First-principles data

transition-state theory on ωB97M-V//PBE0-D3(BJ) run on gas-phase reaction CoCp(cod) + H2 → CoH(cod) + CpH, cod: 1,5-cyclooctadiene (remark: not checked against measurements; spin-contaminated; the products need a change of spin; oxidative addition wasn't searched) finished: lg(k′/s⁻¹) at 200 °C and 100 Pa coreactant partial pressure, pseudo-first-order = -21.3, lg(k′/s⁻¹) at 300 °C and 100 Pa coreactant partial pressure, pseudo-first-order = -16.8, lg(k′/s⁻¹) at 400 °C and 100 Pa coreactant partial pressure, pseudo-first-order = -13.7
r2SCAN run on cubic OsAl [No. 221], Os-Al divacancy (remark: not checked against measurements; its lowest form is 2 × Os vacancy plus Os on Al's site; a lower path may exist; uses lower magnetic states in which it wasn't relaxed) finished: activation volume for migration = -7.0 Å^3, imaginary mode frequency at the transition state (absolute value) = 2.6 THz
PBEsol at r2SCAN's lattice run on alpha-aluminum oxide, magnesium–hydrogen defect pair (Mg_Al–H_i), charge 0, C1 symmetry, local vibrational mode: the 3rd highest of 3, a bend or wag of H across its bond to O finished: harmonic vibrational wavenumber = 1029 cm⁻¹
LAK ΔSCF on r2SCAN geometries run on a-In–Ga–Zn–O with cation ratio In:Ga:Zn = 1:3:6, O atom (neighbours Ga at 1.87 Å (which has 4 O), Zn at 1.90 Å (4 O), Zn at 1.95 Å (4 O), Zn at 2.21 Å (4 O)), defect-free, quenched sample 3 (remark: not checked against measurements; a learned potential made the glass) finished: O 1s XPS binding energy shift vs. the mean over O atoms in the defect-free film = 0.15 eV
r2SCAN run on a-In–Ga–Zn–O with cation ratio In:Ga:Zn = 4:2:3, Zn atom (bonded to 4 O; 2.34 Å from the defect) at interstitial H (charge +1; as a hydroxyl; nearest metals Zn at 2.3 Å, Zn at 2.4 Å, Zn at 2.8 Å, In at 2.9 Å and Zn at 2.9 Å) (remark: such values missed their lab check; a learned potential made the glass) finished: zinc-67 quadrupolar coupling C_Q = 10.4 MHz, quadrupolar asymmetry = 0.85
LAK on r2SCAN geometries run on non-crystalline InGaZnO4 formed by cooling at 3 kelvin per picosecond, O atom (bonded to 3 In and 1 Ga; 2.59 Å from the defect) at an O vacancy holding one H (charge -1; as H on metal; the missing O was bonded to 2 In and 1 Zn; nearest metals Zn at 1.4 Å, Ga at 1.5 Å, In at 2.4 Å, Zn at 2.9 Å and Zn at 3.5 Å) (remark: such values missed their lab check; a learned potential made the glass; metals trap two of the electrons, and in HSE06 such forms are almost never as stable as charge +1) finished: electric quadrupole coupling constant C_Q of the O-17 nucleus = -2.09 MHz
RPBE at r2SCAN's lattice run on silicon-I, germanium–carbon defect pair (Ge_Si–C_i), charge +1, Cs symmetry finished: shortest defect bond length d_C-Si from a single-k-point calculation in the 64-site supercell = 1.779 Å
DD-PBE0 run on one F atom replacing one O atom in amorphous In-Ga-Zn oxide (In:Ga:Zn atomic ratio 1:2:1), at an O site originally bonded to Ga at 1.82 Å, Ga at 1.85 Å, Ga at 2.09 Å (remark: a learned potential made the glass; not checked against measurements; one site in one model; the ion has left its site, so it's more like an interstitial near a neutral vacancy) finished: (+/−) transition level below the conduction band = 0.20 eV
RPBE + transition-state theory with r2SCAN vibrations run on tetragonal titanium trialuminide [No. 139], 0.2 at.% excess Ti, D022 structure (remark: the same calculation in r2SCAN missed its lab check on diffusion in compounds; a lower path may exist) finished: local Arrhenius slope −kB ∂ln D/∂(1/T) at 300 °C for net-transport, non-tracer D of Ti along c = 3.23 eV, log10 D_Ti (cm²/s) at 100 °C, ∥ c, net transport, not tracer = -45.9, log10 D_Ti (cm²/s) at 300 °C, ∥ c, net transport, not tracer = -30.7, log10 D_Ti (cm²/s) at 400 °C, ∥ c, net transport, not tracer = -26.5
harmonic transition-state theory on optB88-vdW//rev-vdW-DF2 run on splitting of surface-bound CCHCCHC into surface-bound CCHC and CHC on the Si-terminated (210) face of TiSi (b shortest, a longest) (remark: the same calculation in rev-vdW-DF2 missed its lab check on barriers; the barrier may be too low, as DFT didn't follow the whole path) finished: log10 of the forward rate coefficient in s⁻¹ at 200 °C = 0.1, log10 of the forward rate coefficient in s⁻¹ at 300 °C = 2.4, log10 of the forward rate coefficient in s⁻¹ at 400 °C = 4.0, 300 °C reverse rate constant per site at unit coverages, log10(k/s⁻¹) = 5.2
r2SCAN+rVV10 run on wurtzite Ga0.75Sc0.25N with Lu on 16.7% of the cation sites, stress-free, one quasi-random Ga28Sc12Lu8N48 cell finished: Ga effective coordination number = 4.0, mean bond distance of Ga to its bonded neighbours = 1.967 Å, Lu effective coordination number = 4.0, mean bond distance of Lu to its bonded neighbours = 2.164 Å, Sc effective coordination number = 4.0, mean bond distance of Sc to its bonded neighbours = 2.091 Å
r2SCAN on HSE06 geometries run on m-hafnia, substitutional chromium impurity at the hafnium site (Cr_Hf), charge -1, spin 3/2, about C1 symmetry, nucleus: Hf with 7 O at 2.04 to 2.27 Å, 3.29 Å from the atom with the most spin finished: spin density integrated over the atom's Voronoi cell = 0.005 electrons
r2SCAN+rVV10 run on clean (110) surface of tungsten, HfCl4 adsorbed on a full inhibitor layer of methanethiol (bound by MeSH → CH3S* + ½ H2; 8.1 per nm²), less one molecule per cell,, 1.48 nm² cell (remark: the reference layer relaxed to a lower form) finished: shortest distance from the molecule's Hf to an inhibitor's H = 2.87 Å, precursor Hf height above the top non-hydrogen atom of the undisturbed layer = 3.4 Å, Bader charge of the adsorbate = -0.07 e
ωB97M-V with measured sublimation enthalpies and rev-vdW-DF2's formation energy of the solid run on the reaction TaBr5(g) + 7/3 [AlI3]2(g) + 7 H2(g) → Al3Ta(s) + 5/3 AlBr3(g) + 14 HI(g) (remark: this method missed its lab check) finished: 298 K reaction enthalpy = 12.15 eV
ωB97M-V/SMD//B3LYP-D4 run on first transition state in the aqueous cleavage of the B-O bond of B(OH)2-OSi(OH)3 (a cluster model of borosilicate glass) by HF with H3O⁺, 3 further explicit waters, etchant at 1 mol/L, its parts already together, associative path; at this point: B-F forms and H transfer finished: WBI of the B–O bond to the leaving group = 0.88, central B atomic charge (IAO) = 0.95 e, IAO atomic charge on the departing O atom = -0.88 e, WBI of the forming B–F bond = 0.27
r2SCAN+rVV10 run on t-Hf0.5Zr0.5O2 (110) slab in vacuum (P42/nmc, 6 cation layers), indexed on a 3.6 × 3.6 × 5.2 Å cell, Hf and Zr in alternate planes, with 1 × (O added as a peroxide) on each face per 26 Å² cell (remark: not checked against measurements; it may have no barrier to the lower form; only metastable) finished: E_surf (mean of both faces, relative to the crystal and free O2 at 0 K) = 2.04 J/m², relative energy ΔE taking the bulk m-phase (P21/c) and isolated O2 at 0 K as zero = 650.9 meV per cation, surface peroxide formation energy E_f per extra O atom (bare slab reference, O2 reservoir, negative if favorable) = -0.253 eV, energy relative to the most stable structure found for this film = 99 meV per cation, absolute vacuum-level difference between the two surfaces = 0.08 eV, ionisation potential shift relative to the clean slab (measured from the bulk valence band maximum, averaged over the two faces) = -0.21 eV